Simulation summary

non-crystalline SiO2 with 4.1 surface OH groups per square nanometer, bis(ethylcyclopentadienyl)ruthenium adsorbed on a full inhibitor layer of bis(dimethylamino)dimethylsilane (bound by SiMe2(NMe2)2 + H* → SiC4H12N* + C2H7N; 2.1 per nm²), in-plane cell area 1.45 nm²; transition-state theory on ωB97M-V//r2SCAN+rVV10 (remark: not checked against measurements; one patch of a glass that a learned potential made; the slab has a lower form; with estimated vibrations); activation energy for molecular desorption from the Arrhenius equation at 250 °C: 0.80 eV; lg(k_des/s⁻¹), molecular desorption, T = 150 °C: 8.7; lg(k_des/s⁻¹), molecular desorption, T = 250 °C: 10.6; lg(k_des/s⁻¹), molecular desorption, T = 350 °C: 11.8
a-Si3N4 surface bearing 4.3 NH2 groups and 4.3 NH groups per nm², (cyclopentadienyl)tris(dimethylamido)hafnium adsorbed on a full inhibitor layer of butanal (bound by butanal → C4H8O*; 0.9 per nm²), in-plane cell area 1.16 nm²; transition-state theory on HSE06-D3(BJ)//r2SCAN+rVV10 (remark: not checked against measurements; one patch of a glass that a learned potential made; the slab has a lower form; with estimated vibrations); activation energy for molecular desorption from the Arrhenius equation at 250 °C: 1.17 eV; lg(k_des/s⁻¹), molecular desorption, T = 150 °C: 5.2; lg(k_des/s⁻¹), molecular desorption, T = 250 °C: 7.9; lg(k_des/s⁻¹), molecular desorption, T = 350 °C: 9.7